Calculations on an O atom (of a hydroxyl; neighbours Ga at 1.98 Å (which has 4 O), Zn at 2.05 Å (4 O), In at 2.23 Å (6 O); H at 1.023 Å; 1.02 Å from the defect) at interstitial H (charge +1; as a hydroxyl; nearest metals Zn at 2.4 Å, Ga at 2.5 Å, In at 2.6 Å, In at 2.8 Å and In at 2.9 Å) in amorphous mixed oxide of indium, gallium and zinc in the atomic proportions 4:1:1 (1 eV smearing, energy calibration from the experimental ZnO peak position) with r2SCAN with a full core hole (remark: such values missed their lab check; a learned potential made the glass) yield an O K-edge absorption threshold (taken at a cross-section of 0.25 Mb) of 533.88 eV, an O K-edge XAS centroid (528–548 eV) of 539.64 eV, a position of the 1st of 3 absorption peaks at the O K edge of 536.0 eV, an O K-edge absorption peak energy (2nd of 3 peaks) of 537.9 eV and an energy of the 3rd of 3 absorption maxima at the oxygen K edge of 539.7 eV.
Calculations on a Ga atom (bonded to 4 O; 3.31 Å from the defect) at interstitial H (charge +1; as a hydroxyl; nearest metals Zn at 2.5 Å, Zn at 2.6 Å, Ga at 3.3 Å, Zn at 3.4 Å and In at 3.4 Å) in low-density a-InGaZnO4 (ρ = 5.24 g/cm³) with DFT-r2SCAN (remark: such values missed their lab check; a learned potential made the glass; includes a lasting rearrangement of the glass) yield a gallium-71 quadrupolar coupling C_Q of 11.3 MHz and an asymmetry parameter of the nuclear quadrupole interaction of 0.77.
With DFT-r2SCAN, we obtain for the Si_Ga-Zn_Ga associate in zinc-blende GaAs (charge 0, Cs symmetry, local vibrational mode: the 3rd highest of 3) an isotopic shift Δν in the harmonic approximation (³⁰Si relative to ²⁸Si at the Si atom of the defect) of -10.1 cm^-1.
Calculations on the etch step (*Ge)GeH2(OH) → *GeH + GeH(OH)(g) (GeH(OH) leaving) on H-Ge(111) surface with each top Ge atom singly terminated (1.25 nm² supercell) with HSE06-D3(BJ)//r2SCAN+rVV10 with a CCSD(T) cluster correction (remark: r2SCAN+rVV10 missed its lab check on desorption) yield a reaction energy to separated products of 1.62 eV.
Calculations on Be on Ga's site next to Be on Ga's site in wurtzite GaN (space group P63mc) (charge -1, Cs symmetry, local vibrational mode: the 9th highest of 9, in a phonon gap) with DFT-r2SCAN (remark: its lab check passed, but had no case like this) yield a mode frequency (harmonic) of 429 cm^-1.
Calculations on a surface Al atom (bonded to 6 O; 1.6 Å below the adsorbate-free surface's top heavy atom) beside reacted H2S (split into SH (on Al) and H (on O)) on hydroxylated α-Al2O3(1-102) (4.1 terminal OH/nm², 4.1 bridging OH/nm²) (at a coverage of 0.82/nm²) with PBEsol ΔSCF on r2SCAN+rVV10 geometries (remark: its lab check passed, but had no case like this; its calibration, in a metal, may not carry over; other products may be lower) yield an EB(Al 2p3/2) (adsorbate-free surface E_vac = 0, calibrated to one experimental line) of 78.93 eV.
With HISS, we obtain for Ge on Si's site near the interface of pseudomorphic Si0.75Ge0.25 on Si(001) (0.7 Å into the Si from interface 1, at a site bonded to 4 Si, Fermi level at the VBM of Si0.75Ge0.25, against Ge and Si) (remark: one site in one model; not checked against measurements) a formation energy of the 0 charge state of 0.01 eV.
With r2SCAN ΔSCF on r2SCAN+rVV10 geometries, we obtain for a C atom (in C8H13Pt; bonded to 3 H and Pt; C-Pt 2.06 Å) of reacted Pt(MeCp)Me3 (split into C8H13Pt (on Ge and Si) and CH3 (on Si)) on adsorbate-free (100) surface of Si0.5Ge0.5 with p(2×2)-ordered tilted dimers (at a coverage of 0.82/nm²) (remark: not checked against measurements; one random arrangement of the alloy; other products may be lower) a core-level C 1s binding-energy shift (relative to C bonded to 3 H and Pt in gaseous Pt(MeCp)Me3) of -0.21 eV, an initial-state part of the C 1s shift (relative to C bonded to 3 H and Pt in gaseous Pt(MeCp)Me3) of 1.61 eV and a final-state (screening) part of the C 1s shift (relative to C bonded to 3 H and Pt in gaseous Pt(MeCp)Me3) of -1.82 eV.
Calculations on Al(N(CH3)2)2I adsorbed on Al/Cu-terminated η2-CuAl(001) (axes b < c < a) with RPBE//rev-vdW-DF2 (remark: the same calculation in rev-vdW-DF2 missed its lab check) yield an E_ads (negative if bound) of -1.61 eV and an E_form (ref. Al(s), CH4(g), NH3(g), HI(g), H2(g)) of 1.69 eV.
With HSE06 on r2SCAN geometries, we obtain for a Zn atom (bonded to 3 O; to 4 O without the defect; 2.48 Å from the defect) at an O vacancy holding one H (charge +1; as H on metal; the missing O was bonded to 1 In and 3 Zn; nearest metals Zn at 1.9 Å, Zn at 2.3 Å, Zn at 2.5 Å, In at 2.8 Å and Zn at 3.8 Å) in amorphous mixed oxide of indium, gallium and zinc in the atomic proportions 2:1:2 (remark: such values missed their lab check; a learned potential made the glass) a ⁶⁷Zn NQCC (C_Q) of 55.3 MHz.
With DD-PBE0 on HSE06 geometries, we obtain for the Hf_La-Hf_La associate in A-type La2O3 (charge +1, spin 1/2, about C1 symmetry, nucleus: La with 7 O at 2.38 to 3.04 Å, 3.48 Å from the atom with the most spin, mean of 2 alike) (remark: this charge is never the stable one) a net unpaired spin inside the atomic Voronoi polyhedron of 0.107 electrons.
Calculations on an H atom (neighbours Zn at 1.82 Å (which has 4 O), In at 1.96 Å (5 O); nearest O at 2.61 and 2.70 Å) at interstitial H (charge -1; as H on metal; nearest metals Zn at 1.8 Å, In at 2.0 Å, Zn at 2.8 Å, Zn at 3.0 Å and In at 3.0 Å) in amorphous In-Zn-O with In:Zn = 1:2 with DFT-r2SCAN (remark: such values missed their lab check, which had only other elements; a learned potential made the glass; usually not the lowest form at this charge) yield a nuclear quadrupole coupling constant C_Q of ²H of 0.046 MHz and an asymmetry parameter of the nuclear quadrupole interaction of 0.15.
Calculations on S-for-Si substitution at the CSL interface of tetragonal MoSi2(110) and TiN(111) (N-terminated) (solute occupying an Si site 1.8 Å from the interface plane, one per 0.71 nm², surface cells matched 4:9, rotated by 0.1°, TiN strained 0.9% and 0.6%) with DFT-r2SCAN (remark: not checked against measurements; an idealized interface, with no sites tried inside the TiN) yield a segregation energy relative to a substitutional site in bulk MoSi2 (negative = favorable segregation) of -0.65 eV.
Calculations on Si-Ge bond breaking by H2O in the water-solvated SiH2(GeH3)-GeH3 cluster model of SiGe (pure water, 4 explicit water molecules added, direct reaction, no adduct formed) with ωB97M-V/C-PCM//B3LYP-D4 (remark: this method missed its lab check; ωB97M-V's barriers for Ge and SiGe are far above those from measured etch rates) yield a free energy of activation ΔG_act (25 °C, max. rise from reactants or any prior minimum) of 130.6 kJ mol⁻¹ and a log10 of the per-bond transition state theory rate in s⁻¹ at 25 °C in pure H2O of -10.1.
With rev-vdW-DF2, we obtain for an ordered monolayer of the carboxylic acid C12H25NO2 (R-COOH → RCOO* + ½ H2, R = 11-aminoundecyl) on clean iridium (111) surface (5.24 molecules/nm², 1 per cell) (remark: this kind of calculation missed its lab check; such tilts were far too large) a chain tilt with respect to the substrate normal of 28 degrees.
Calculations on perovskite CaTiO3 with 4 K for Ca and 4 Nb for Ti in 8 formula units (one quasi-random cell, stress-free) with HSE06 on r2SCAN+rVV10 geometries (remark: not checked against measurements; the perovskite cell's tilts and polarity may come from its cation order) yield an energy with respect to 0.5 CaTiO3 + 0.5 KNbO3 in their perovskite phases of 172.9 meV per formula unit.